Simulation summary

formula & system & theory & remark & result \\
\hline
low-density a-InGaZnO4 (ρ = 5.53 g/cm³) & O atom (neighbours In at 2.09 Å (which has 6 O), In at 2.09 Å (6 O), In at 2.16 Å (6 O)), defect-free quenched configuration #3 & LAK ΔSCF on r2SCAN geometries & not checked against measurements; a learned potential made the glass & oxygen 1s core-level binding energy minus its mean value in the film without defects -0.68 eV \\
low quartz (silicon dioxide) & (As_{Si} + Hf_{Si}) complex, q = +1 & r2SCAN & such values missed their lab check & O 1s binding energy shift relative to defect-free bulk in the initial-state approximation (single atom 3.2 Å from the defect centre) 0.48 eV; Si 2p binding energy shift relative to defect-free bulk in the initial-state approximation (single atom 3.5 Å from the defect centre) 1.23 eV; Si 2p binding energy shift relative to defect-free bulk in the initial-state approximation (single atom 3.7 Å from the defect centre) 0.46 eV; Si 2p binding energy shift relative to defect-free bulk in the initial-state approximation (single atom 3.8 Å from the defect centre) 1.22 eV; silicon 2p initial-state core-level shift (CLS) in binding energy with respect to the pristine crystal, for the one atom with the lower value among 2 inequivalent types 4.1 Å from the center of the defect 0.42 eV; initial-state chemical shift of the silicon 2p binding energy, referenced to the perfect lattice, for the atom with the higher value of 2 distinct kinds lying 4.1 Å from the centre of the defect 1.09 eV \\